## AlAuHf4N2 (space group P-6m2), 197Au Mössbauer spectrum
DFT-r2SCAN results
Mössbauer quadrupole splitting of gold: -5.67 mm/s
electric field gradient (EFG) V_zz at gold nuclei: -53.4 ×10²¹ V/m²
EFG asymmetry parameter η at the Au site: 0.00

## Bi2CaO4 (space group Imma)
HSE06 with spin–orbit coupling results
S_b (undoped, 900 K): 30 μV/K

## MgMoTeO6 (space group P21212), at 300 K
r2SCAN+rVV10 results
median velocity of the phonons responsible for heat conduction: 2.4 km/s

## Au2SrTe2 (space group P-3m1)
r2SCAN+rVV10 results
Au quadrupolar coupling constant C_Q (absolute value): 438 MHz
highest NQR transition frequency for Au: 219 MHz

## MgCu2 (space group Fd-3m)
DFT-r2SCAN results
incompressibility: 102 GPa
experimental value: bulk modulus = 88 GPa (single crystal, 300 K, adiabatic, from single-crystal elastic constants)

## InAl7N8 (space group Cm)
DFT-r2SCAN results
remark: signs depend on the cell's orientation
SHG coefficient d11: -2.18 pm/V
SHG coefficient d33: 0.33 pm/V
SHG coefficient d13: -0.14 pm/V
SHG coefficient d32: -0.09 pm/V
SHG coefficient d12: -0.07 pm/V
SHG coefficient d31: 0.02 pm/V

## P3_221 SiO2(10-10)/Pca2_1 Bi2MoO6(120) interface
r2SCAN+rVV10 results
ideal work of separation (W_sep): 1.66 J/m^2
interfacial dipole shift: 0.15 eV

## LaPdAs (space group P63/mmc), holes
HSE06 with spin–orbit coupling results
peak τ-scaled power factor σS²/τ at 300 K: 1.8 ×10¹⁰ W/(m K² s)
peak τ-scaled power factor σS²/τ at 900 K: 12 ×10¹⁰ W/(m K² s)

## NpHgPb2O6 (space group R3)
DFT-r2SCAN results
electric field gradient (EFG) V_zz at mercury nuclei: 9.36 ×10²¹ V/m²
EFG asymmetry parameter η at the Hg site: 0.00
Hg quadrupolar coupling constant C_Q (absolute value): 87.6 MHz
highest NQR transition frequency for Hg: 43.8 MHz

## ordered Fe3Ge0.5Si0.5 (space group P4/mmm)
DFT-r2SCAN results
Re(ε) at 633 nm: 0.19

## β-Cu2V2O7 (space group C2/c)
DFT-r2SCAN results
u_rms(Cu) along a at 298 K: 0.111 Å
Cu rms displacement from equilibrium along b, ⟨u_b²⟩^(1/2), at 298 K: 0.077 Å
√⟨u_c²⟩ of Cu at 298 K: 0.076 Å
u_rms(V) along a at 298 K: 0.095 Å
V rms displacement from equilibrium along b, ⟨u_b²⟩^(1/2), at 298 K: 0.080 Å
√⟨u_c²⟩ of V at 298 K: 0.070 Å

## Cu4Rh2Sr (space group I4/mmm)
r2SCAN with spin–orbit coupling results
μ_orb of Rh (spins ∥ c): 0.035 Bohr magnetons
Rh orbital magnetic moment (spin quantization axis along a): 0.071 Bohr magnetons

## Bi4AuPt3Sr2 (space group P-4m2), 197Au Mössbauer spectrum
r2SCAN+rVV10 results
Mössbauer quadrupole splitting of gold: -0.57 mm/s
electric field gradient (EFG) V_zz at gold nuclei: -5.41 ×10²¹ V/m²
EFG asymmetry parameter η at the Au site: 0.00

## AuZnF6 (space group P2_1/c)
DFT-r2SCAN results
Au quadrupolar coupling constant C_Q (absolute value): 303 MHz
highest NQR transition frequency for Au: 152 MHz

## P2_1/m HfS3(001) grown on R-3m Bi2Te2Se(0001)
r2SCAN+rVV10 with HSE06 band edges results
remark: this method missed its lab check
electron barrier from the substrate into the film: 0.42 eV

## Ta4Nb4Pt (space group I4/mmm)
DFT-r2SCAN results
electric field gradient (EFG) V_zz at platinum nuclei: 24.4 ×10²¹ V/m²
EFG asymmetry parameter η at the Pt site: 0.00

## Ag2HgGeSe2S2 (space group Fmm2), holes
HSE06 with spin–orbit coupling results
thermoelectric power at 900 K and a carrier density of 1e+18 cm⁻³: 392 μV/K
thermoelectric power at 900 K and a carrier density of 1e+19 cm⁻³: 535 μV/K
thermoelectric power at 900 K and a carrier density of 1e+20 cm⁻³: 344 μV/K
thermoelectric power at 900 K and a carrier density of 1e+21 cm⁻³: 160 μV/K

## IrCaSi2 (space group Cmcm)
DFT-r2SCAN results
electric field gradient (EFG) V_zz at iridium nuclei: 17.2 ×10²¹ V/m²
EFG asymmetry parameter η at the Ir site: 0.67

## Ag2RhBa4 (space group C2/m)
DFT-r2SCAN results
universal anisotropy index (5G_V/G_R + K_V/K_R − 6): 0.67

## FeSrTeO6 (space group P-31c)
r2SCAN with spin–orbit coupling results
magnetocrystalline anisotropy K: 1.26 MJ/m³
magnetocrystalline anisotropy energy: 0.97 meV per magnetic atom
μ₀H_K: 8.4 T
magnetic hardness parameter √(K/(μ₀M_s²)): 3.34
theoretical maximum energy product: 28 kJ/m³

## w-InN, at 600 K
DFT-r2SCAN results
50% quantile of the κ_L-weighted phonon frequency distribution: 95 cm-1
90% quantile of the κ_L-weighted phonon frequency distribution: 166 cm-1

## LiH2PO4 (space group Pna21), at 300 K
DFT-r2SCAN results
lattice thermal conductivity: 3.4 W/m-K
κ_lat without phonon-isotope scattering: 3.4 W/m-K
phonon thermal conductivity for a grain size of 100 nm: 2.5 W/m-K
phononic thermal diffusivity: 1.6 mm²/s
heat-capacity-weighted anharmonic linewidth-to-frequency ratio in percent: 2.2

## Pt2Ba3Sb3 (space group Cmcm)
r2SCAN+rVV10 results
electric field gradient (EFG) V_zz at platinum nuclei: 33.0 ×10²¹ V/m²
EFG asymmetry parameter η at the Pt site: 0.27

## zinc-blende Ge0.5Si0.5, fluorine at an interstitial site, in the growth that favours it most
r2SCAN with HSE06 band edges results
defect formation energy at the valence band maximum (q = +1): 2.08 eV

## Ni62Zr25Si13 metallic glass
DFT-r2SCAN results
remark: a learned potential made the glass; the density missed its lab check
mean coordination by solid-angle shells: 11.757
mean bond length by solid-angle shells: 2.689 Å

## ZnS (space group P3m1), holes
r2SCAN with spin–orbit coupling results
thermoelectric power at 300 K and a carrier density of 1e+18 cm⁻³: 559 μV/K
thermoelectric power at 300 K and a carrier density of 1e+19 cm⁻³: 364 μV/K
thermoelectric power at 300 K and a carrier density of 1e+20 cm⁻³: 187 μV/K
thermoelectric power at 300 K and a carrier density of 1e+21 cm⁻³: 62 μV/K

## Pt3Co2Fe3 (space group Immm)
r2SCAN with spin–orbit coupling results
Co orbital magnetic moment (spin quantization axis along a): 0.064 Bohr magnetons
Co orbital moment for magnetization along the b axis: 0.081 Bohr magnetons

## I-43d Bi4Si3O12(110) grown on P-3m1 TiS2(0001)
r2SCAN+rVV10 with HSE06 band edges results
remark: this method missed its lab check
electron barrier from the substrate into the film: 2.02 eV

## PtFe2Nb (space group P4/mmm)
r2SCAN with spin–orbit coupling results
magnetocrystalline anisotropy K: 0.56 MJ/m³
magnetocrystalline anisotropy energy: 0.097 meV per magnetic atom
μ₀H_K: 2.3 T
magnetic hardness parameter √(K/(μ₀M_s²)): 1.37
theoretical maximum energy product: 75 kJ/m³

## C8H6CdCl2N4 (space group Cmcm)
r2SCAN with spin–orbit coupling results
900 K thermoelectric power (TEP) without doping: -276 μV/K

## LiH (space group Fm-3m)
MS2 results
incompressibility: 38 GPa
experimental value: bulk modulus = 34.24 GPa (B1 (NaCl type))

## Y3O (space group R-3c)
DFT-r2SCAN results
electric field gradient (EFG) V_zz at yttrium nuclei: -2.80 ×10²¹ V/m²
EFG asymmetry parameter η at the Y site: 0.33
electric field gradient (EFG) V_zz at oxygen nuclei: -0.19 ×10²¹ V/m²
O quadrupolar coupling constant C_Q (absolute value): 0.117 MHz
highest NQR transition frequency for O: 0.035 MHz